DFT results

crystal  case  theory  remark  gas-phase electronic part of the Gibbs energy barrier at 25 °C [kJ/mol]  continuum solvation part of the Gibbs energy barrier at 25 °C [kJ/mol]  zero-point part of the Gibbs energy barrier at 25 °C [kJ/mol]  thermal enthalpy part of the Gibbs energy barrier at 25 °C [kJ/mol]  entropic (-TΔS) part of the Gibbs energy barrier at 25 °C [kJ/mol]
SiH2F-H + CH3CO3H reaction (Si–H oxidation, aqueous)  3 further explicit waters, etchant at 1 mol/L, multistep oxidation  ωB97M-V/SMD//B3LYP-D4  this method missed its lab check  81.6  -37.4  0.3  -0.7  45.0
aqueous-phase oxidation of Si(SiH3)2(OH)-SiH3 (a model cluster for silicon) by HO2⁻ at the Si-Si bond  6 further explicit waters, etchant at 1 mol/L, multistep oxidation  ωB97M-V/SMD//B3LYP-D4  this method missed its lab check  0.9  24.6  1.8  -3.1  9.0
aqueous cleavage of the Si-O bond of Si(OSi(OH)3)(OH)2-OSi(OH)3 (a cluster model of SiO2) by F⁻  3 further explicit waters, etchant at 1 mol/L, associative path  ωB97M-V/SMD//B3LYP-D4  this method missed its lab check  52.6  -7.2  3.1  -3.1  7.3
the aqueous oxidation of the Si-H bond of SiH(GeH3)2-H (a cluster model of SiGe) by peracetic acid  3 further explicit waters, etchant at 1 mol/L, one-step oxidation  ωB97M-V/SMD//B3LYP-D4  this method missed its lab check; B3LYP-D4 and ωB97M-V disagree, so the saddle may be misplaced; probably too high, as this functional overestimates saddles with a long O-O bond  112.1  -13.8  -4.2  2.1  48.2
aqueous-phase scission of the germanium–silicon bond in GeH(GeH3)(SiH3)-SiH3 (a molecular model for SiGe) by the F⁻ ion  3 further explicit waters, etchant at 1 mol/L, direct path with no adduct  ωB97M-V/SMD//B3LYP-D4  this method missed its lab check; ωB97M-V's barriers for Ge and SiGe are far above those from measured etch rates  52.9  71.5  -7.6  -1.0  59.9
hydrolysis of the Ge–Si bond in the SiGe cluster model Ge(SiH3)2(OH)-SiH3 by H2O in aqueous solution  3 further explicit waters, in pure water, direct path with no adduct  ωB97M-V/SMD//B3LYP-D4  this method missed its lab check; ωB97M-V's barriers for Ge and SiGe are far above those from measured etch rates  132.9  -11.9  -2.5  -0.7  46.2
aqueous-phase oxidation of GeH2(OH)-TeGeH3 (a model cluster for GeTe) with H2O2 at the Ge-Te bond  3 further explicit waters, etchant at 1 mol/L, multistep oxidation  ωB97M-V/SMD//B3LYP-D4  this method missed its lab check; B3LYP-D4 and ωB97M-V disagree, so the saddle may be misplaced; probably too high, as this functional overestimates saddles with a long O-O bond  16.1  53.9  -1.2  0.4  52.5
water-induced phosphorus–oxygen bond rupture in a cluster model of P2O5–SiO2 glass, PO(OH)2-OSi(OH)3, in aqueous media  3 further explicit waters, in pure water, associative path  ωB97M-V/SMD//B3LYP-D4  this method missed its lab check  177.5  -42.1  -0.9  -3.6  7.0
the aqueous cleavage of the Si-N bond of Si(NH2)(OH)2-NHSiH3 (a cluster model of silicon nitride) by HF2⁻  3 further explicit waters, etchant at 1 mol/L, associative path  ωB97M-V/SMD//B3LYP-D4  this method missed its lab check; probably overstates the barrier, as another protonated group would leave first; ωB97M-V's Si-N barriers are far below those from measured etch rates  102.4  -41.2  -4.0  -3.1  7.5
aqueous-phase scission of the germanium–silicon bond in GeH2(OH)-SiH3 (a molecular model for SiGe) by the F⁻ ion  3 further explicit waters, etchant at 1 mol/L, associative path  ωB97M-V/SMD//B3LYP-D4  this method missed its lab check; ωB97M-V's barriers for Ge and SiGe are far above those from measured etch rates  -13.8  93.2  -1.2  -3.9  62.1
breaking of the Sn–O bond in the SnO2 model compound Sn(OH)3-OSn(OH)3 by ethanoic acid under aqueous conditions  3 further explicit waters, etchant at 1 mol/L, a path on which the metal first binds the new group  ωB97M-V/SMD//B3LYP-D4  this method missed its lab check; the metal has fewer neighbors than in many solids, so may react far more easily than its film; the metal may hold too few waters; ωB97M-V's barriers on metals are below measured ones; forms with a further bridge, which can be much lower, were left out  4.9  44.3  -2.0  -2.0  4.1
Si-Si bond oxidation by H2O2 in water (silicon cluster model SiH2(OH)-SiF3)  3 further explicit waters, etchant at 1 mol/L, multistep oxidation  ωB97M-V/SMD//B3LYP-D4  this method missed its lab check  -38.6  28.3  2.9  -3.7  61.6
the aqueous oxidation of the Si-H bond of Si(SiH3)F2-H (a cluster model of silicon) by peracetic acid  3 further explicit waters, etchant at 1 mol/L, multistep oxidation  ωB97M-V/SMD//B3LYP-D4  this method missed its lab check  37.0  -13.9  0.4  -0.4  53.0
wet-etch step in which aqueous OH⁻ breaks the Si-O bond of the SiO2 cluster model Si(OSiH3)2(OCH3)-OSiH3  3 further explicit waters, etchant at 1 mol/L, associative path  ωB97M-V/SMD//B3LYP-D4  this method missed its lab check  -90.0  63.5  15.0  -5.3  69.4
aqueous hydrolysis of the Si-N bond of SiF3-NHSiH3 (Si3N4 cluster model) assisted by F⁻  3 further explicit waters, etchant at 1 mol/L, associative path  ωB97M-V/SMD//B3LYP-D4  this method missed its lab check; another path, with a much lower barrier, may be taken instead; ωB97M-V's Si-N barriers are far below those from measured etch rates  69.5  6.0  -2.9  -1.6  1.5
wet-chemical oxidation of the Ge-Ge bond in a GeH(GeH3)F-GeH3 cluster representing germanium by aqueous PAA (peracetic acid)  3 further explicit waters, etchant at 1 mol/L, multistep oxidation  ωB97M-V/SMD//B3LYP-D4  this method missed its lab check; ωB97M-V's barriers for Ge and SiGe are far above those from measured etch rates  112.9  -45.4  -2.0  -1.1  58.6
the aqueous cleavage of the Si-O bond of Si(CH3)(OCH3)(CH2OC(O)(C(CH3)(=CH2)))-OCH3 by OH⁻  3 further explicit waters, etchant at 1 mol/L, associative path  ωB97M-V/SMD//B3LYP-D4  this method missed its lab check  -61.1  46.7  10.2  -2.7  61.8
acetic acid-assisted cleavage of the Si-Si bond in the Si model cluster Si(OH)3-SiH3 by HF in water  3 further explicit waters, etchant at 1 mol/L, its parts already together, associative path  ωB97M-V/SMD//B3LYP-D4  this method missed its lab check  32.2  -21.9  6.4  0.2  51.3
B–O bond cleavage in B(OH)2-OB(OH)2 (a cluster model of B2O3) by HF together with H3O⁺ in aqueous solution  3 further explicit waters, etchant at 1 mol/L, its parts already together, associative path  ωB97M-V/SMD//B3LYP-D4  this method missed its lab check  -31.6  22.4  4.5  -1.0  55.9
the aqueous cleavage of the Ge-Si bond of Ge(GeH3)2(OH)-SiH3 (a cluster model of SiGe) by OH⁻  3 further explicit waters, etchant at 1 mol/L, associative path  ωB97M-V/SMD//B3LYP-D4  this method missed its lab check; ωB97M-V's barriers for Ge and SiGe are far above those from measured etch rates  -34.2  71.5  -3.0  -0.7  54.4
aqueous-phase attack of the OH⁻ ion that cleaves the Si–N bond of Si(NH2)F2-NH2 (a cluster representing silicon nitride)  3 further explicit waters, etchant at 1 mol/L, associative path  ωB97M-V/SMD//B3LYP-D4  this method missed its lab check; ωB97M-V's Si-N barriers are far below those from measured etch rates  -57.2  39.9  8.2  -1.2  52.5
Si–O bond-breaking step in the wet etching of SiO2 (modeled by the Si(OH)3-OSiH3 cluster) by aqueous HF with H3PO4  3 further explicit waters, etchant at 1 mol/L, its parts already together, associative path  ωB97M-V/SMD//B3LYP-D4  this method missed its lab check  -75.1  52.1  14.9  -4.5  64.6
the aqueous cleavage of the Ge-Si bond of GeH2(SiH3)-SiH3 (a cluster model of SiGe) by NH3  3 further explicit waters, etchant at 1 mol/L, direct path with no adduct  ωB97M-V/SMD//B3LYP-D4  this method missed its lab check; ωB97M-V's barriers for Ge and SiGe are far above those from measured etch rates  145.2  -13.5  -8.7  -1.7  54.7
oxidation by H2O2(aq) combined with F⁻ of the silicon-germanium bond in the Si(GeH3)(OH)2-GeH3 cluster used to model SiGe  3 further explicit waters, etchant at 1 mol/L, its parts already together, multistep oxidation  ωB97M-V/SMD//B3LYP-D4  this method missed its lab check; ωB97M-V's barriers for Ge and SiGe are far above those from measured etch rates  59.0  0.9  -7.5  1.2  -2.6